Computed values

compound & space group & case & theory & remark & result \\
\hline
amorphous In-Ga-Zn oxide (In:Ga:Zn = 2:1:3) & - & In atom (with a share of the trapped electrons; neighbours O at 2.12, 2.12, 2.17 and 2.21 Å; nearest metal Ga at 2.83 Å; 1.94 Å from the defect) at an O vacancy (charge 0; the missing O was bonded to 1 In, 2 Ga and 1 Zn; nearest metals Ga at 1.5 Å, In at 1.9 Å, Zn at 2.0 Å, Ga at 2.4 Å and In at 3.2 Å) & HSE06 ΔSCF on r2SCAN geometries & not checked against measurements; a learned potential made the glass & core-level In 3d binding-energy shift (relative to its element's mean in the defect-free film) -0.40 eV \\
O–Si bond scission in SiO* to give O* and Si* on Al-terminated γ-TiAl(110) & - & - & r2SCAN+rVV10//rev-vdW-DF2 & the same calculation in rev-vdW-DF2 missed its lab check; the saddle has no imaginary mode on a rigid slab; the slab's lower magnetic state isn't used & activation barrier from the adsorbed reactant 0.06 eV; energy of the transition state relative to the gas-phase reactant -3.23 eV \\
third transition state in the aqueous cleavage of the Si-N bond of Si(CH3)(OH)2-NHSiH3 (a cluster model of SiCN) by HF with H3O⁺ & - & 3 further explicit waters, etchant at 1 mol/L, its parts already together, associative path; at this point: Si-N breaks and H transfer & B3LYP-D4/C-PCM & - & Si-N distance (bond to the leaving group) 2.782 Å; magnitude of the imaginary frequency 248 cm-1 \\
uncovered (110) face of molybdenum & - & C atom (bonded to H and 2 C; one of 2 alike) of intact adsorbed RuCp2, coverage 0.89 × 10¹⁴ cm⁻² & r2SCAN on r2SCAN+rVV10 geometries & partly dissociated, with a bond stretched by over 18% & Bader charge of C (ground state) -0.04 e; Bader charge of C (with the core hole, counting its charge) -1.24 e; adsorbate's gain of Bader electrons with the core hole (which overstates the charge transfer) 0.85 \\
Zn(C6H5N3)(H2O)5²⁺ (aq) & - & octahedral, singlet, ligand bound by 1 ring N, protonated at ring N; ligand, in any protonation state: benzotriazole & ωB97M-V/SMD//B3LYP-D4 with no outer waters & - & intrinsic atomic orbital charge on Zn 1.56 e; intrinsic atomic orbital charge on the benzotriazole ligand 0.11 e; mean intrinsic atomic orbital charge per water ligand 0.06 e; intrinsic atomic orbital charge on the most positive H 0.435 e \\
clean α-Al2O3(0001) slab & - & C atom (bonded to H, 2 C and Co; one of 5 alike) of intact adsorbed CoCp(CO)2, coverage 0.73 × 10¹⁴ cm⁻² & HSE06 ΔSCF on r2SCAN+rVV10 geometries & not checked against measurements & core-level C 1s binding-energy shift (relative to C bonded to H, 2 C and Co in gaseous CoCp(CO)2) -0.11 eV \\
silicon (Si) & #227 & Si recoil, primary knock-on atom with 4 bonds to silicon, 0 K simulation cell of 144 atoms, launched roughly 3° off [-2-1-1] and 59° from head-on toward a bonded neighbor, launch line passing 0.8 Å from the silicon atom 4.4 Å ahead & r2SCAN molecular dynamics & - & greatest kinetic energy of any other atom (after a recoil of 6.91 eV) 2.3 eV; greatest kinetic energy of any other atom (after a recoil of 8.29 eV) 2.2 eV; greatest kinetic energy of any other atom (after a recoil of 9.95 eV) 2.8 eV; greatest kinetic energy of any other atom (after a recoil of 10.9 eV) 3.7 eV; greatest kinetic energy of any other atom (after a recoil of 11.9 eV) 0.4 eV \\
Langmuir–Hinshelwood step acac(ad) + O(ad) → CH3C(O)CC(CH3)O(ad) + OH(ad) on Ir(111) & - & acac: acetylacetonate & rev-vdW-DF2 & this method missed its lab check & activation barrier from the separately adsorbed reactants 0.83 eV \\
the gas-phase reaction ZnMe(NMe2) → ZnHMe + MeN=CH2 & - & - & r2SCAN-D4//PBE0-D3(BJ) & not checked against measurements & reaction enthalpy at 298 K 107.4 kJ/mol \\
amorphous multicomponent oxide with In, Ga and Zn cations in a mole ratio of 1:2:1 & - & O atom (neighbours Ga at 1.87 Å (which has 4 O), In at 2.05 Å (4 O), In at 2.22 Å (6 O); 2.31 Å from the defect) at an O vacancy holding one H (charge +1; as H on metal; the missing O was bonded to 3 In and 1 Ga; nearest metals In at 1.9 Å, In at 2.5 Å, In at 2.6 Å, Ga at 2.7 Å and Zn at 3.0 Å) & LAK on r2SCAN geometries & such values missed their lab check; a learned potential made the glass; includes a lasting rearrangement of the glass & quadrupole coupling C_Q of ¹⁷O 6.21 MHz; field-gradient asymmetry η 0.25 \\
first transition state in the aqueous cleavage of the Si-O bond of Si(CH=CH2)(OH)2-OSiH3 (a cluster model of a low-k film or a silane's monolayer) by OH⁻ & - & 3 further explicit waters, etchant at 1 mol/L, associative path; at this point: Si-O forms & ωB97M-V/SMD//B3LYP-D4 & - & Si-O Wiberg bond order (bond to the leaving group) 0.63; intrinsic atomic orbital charge on the central Si 1.76 e; intrinsic atomic orbital charge on the leaving O -1.03 e; Si-O Wiberg bond order (forming bond) 0.22 \\
gaseous Si(O)HMe & - & name: hydrido(methyl)oxosilicon & ωB97M-V//ωB97X-D3(BJ) & not checked against measurements; the ion is at best metastable & adiabatic ionization energy 9.87 eV \\
bare GaAs (110) substrate & - & C atom (in C2H6N; bonded to 3 H and N; one of 2 alike) of the adsorbed product of the step Hf(NMe2)4 → Hf(NMe2)3* + NMe2*, coverage 0.74 × 10¹⁴ cm⁻² & r2SCAN ΔSCF on r2SCAN+rVV10 geometries & its lab check passed, but had no case like this; the product may have lower forms & core-level C 1s binding energy (from the vacuum level of the adsorbate-free surface, calibrated to one measured line) 290.04 eV \\
adsorbed CH3C(C)CO on Ru(0001) & - & - & rev-vdW-DF2 & - & shortest bond from adsorbate C to surface Ru 2.00 Å; shortest bond from adsorbate O to surface Ru 2.12 Å; longest C-C bond length within the adsorbate 1.50 Å; C-H bond length within the adsorbate 1.10 Å; C-O bond length within the adsorbate 1.31 Å \\
α-quartz SiO2(0001) with 9.7 geminal silanols per nm² & - & ordered monolayer of the aminosilane C16H34F3NSi (O-H* + R-SiMe2(NMe2) → O-SiMe2R* + HNMe2, R = 12,12,12-trifluorododecyl), 1.95 molecules per nm², 2 per cell & rev-vdW-DF2 & this kind of calculation missed its lab check; such changes were mostly too negative & change in work function on coating (the step in the vacuum level, with no band bending) -0.11 eV \\
Hf0.5Zr0.5O2 (polar orthorhombic, Pca2_1) co-doped with Y on 6.25% and Gd on 6.25% of cation sites, with charge-compensating vacancies on 3.12% of the O sublattice & - & fully relaxed Hf14Zr14Y2Gd2O62 supercell, one special quasi-random structure & r2SCAN+rVV10 & - & volume per cation site 34.31 Å³; mean polar displacement of the anions from their fluorite sites 0.240 Å \\
Al-terminated L12 Al3Sc(210) with a flat, clean surface & - & primitive surface cell & LAK + Boltzmann transport & the same calculation in r2SCAN missed its lab check on pure metals & diffuseness 1 - p of electron scattering (share of drift momentum lost, 0 if specular) 0.647; added resistivity times thickness per surface of a thick film (averaged over current directions) 16.55 μΩ cm nm; added resistivity times thickness per surface of a thick film (current along [001]) 12.10 μΩ cm nm; added resistivity times thickness per surface of a thick film (current along [1-20]) 20.99 μΩ cm nm; diffuseness 1 - p of electron scattering (share of drift momentum lost, 0 if specular) (before relaxation) 0.643; added resistivity times thickness per surface of a thick film (if it were fully diffuse) 25.57 μΩ cm nm \\
amorphous InGaZnO4 & - & O atom (neighbours In at 2.08 Å (which has 5 O), In at 2.08 Å (5 O), In at 2.18 Å (5 O); 2.66 Å from the defect) at an O vacancy (charge +1; the missing O was bonded to 2 In and 2 Zn; nearest metals Zn at 1.9 Å, In at 2.1 Å, In at 2.4 Å, Ga at 3.0 Å and Zn at 3.4 Å) & LAK on r2SCAN geometries & not checked against measurements; a learned potential made the glass; it may ionize in a larger cell; this form is never the stable one in HSE06 & isotropic ¹⁷O hyperfine coupling -43.4 MHz; principal ¹⁷O hyperfine value (smallest in size) -35.8 MHz; principal ¹⁷O hyperfine value (middle in size) -36.1 MHz; principal ¹⁷O hyperfine value (largest in size) -58.4 MHz \\
an O vacancy with added 2 F near the interface of amorphous HfO2 on amorphous InGaZn4O7 & - & 0.6 Å into the amorphous InGaZn4O7 from interface 1 & HISS & one site in one model; shallow levels aren't counted & stable charge across the gap of amorphous InGaZn4O7 0.00 e \\
amorphous TiO2 with an OH density of 4.1 per nm², holding the product of O-H* + MoOF4 → O-MoOF3* + HF & - & H2 adsorbed, 1.46 nm² supercell, gas pressure 10 Pa & transition-state theory on HSE06-D3(BJ)//r2SCAN+rVV10 & not checked against measurements; one patch of a glass that a learned potential made; the reference surface relaxed to a lower form & log10 of the equilibrium fractional coverage by the intact molecule, ignoring reactions (250 °C) -8.0 \\
gas-phase dissociative electron attachment e⁻ + In(C5Me5)Me2 → In(C5Me5)Me⁻ (rearranged) + CH3 & - & - & B2GP-PLYP-D3(BJ)//ωB97X-D3(BJ) & not checked against measurements; a structure keeps a stray imaginary mode & thermochemical threshold energy at 0 K 0.71 eV \\
non-crystalline Ga-Zn oxide of metal composition Ga:Zn = 2:1 & - & Zn atom (bonded to 4 O at 1.81 to 2.16 Å), non-defective cell, melt-quench realization 2 & LAK on r2SCAN geometries & such values missed their lab check; a learned potential made the glass & quadrupole coupling C_Q of ⁶⁷Zn -41.9 MHz \\
bare RuAl(110) & - & O atom (bonded to H and C, and to Ru of the surface) of intact adsorbed EtCOOH, coverage 1.00 per nm² & r2SCAN ΔSCF on r2SCAN+rVV10 geometries & its lab check passed, but had no case like this & core-level O 1s binding energy (from the Fermi level, calibrated to one measured line) 533.19 eV \\
free pair of neutral sulfur and niobium atoms & - & lowest state identified, spin-unrestricted SCF & scalar-relativistic LDA & unlike r2SCAN's & net number of unpaired spins (0.25 Å apart) 1; net number of unpaired spins (0.3 Å apart) 1; net number of unpaired spins (0.35 Å apart) 1; net number of unpaired spins (1.2 Å apart) 3 \\